Calculated properties

According to DFT (PBEsol), the calcium iron oxide Ca₂FeO₃ (space group P3̄m1) has a highest spin moment of any atom of 3.524 μB. At the MACE-MPA-0 (machine-learned potential) level, intermetallic Co₂Ni₂GaHg₃ (space group Fmmm) shows a Debye temperature Θ_D from the average sound velocity of 220.3 K.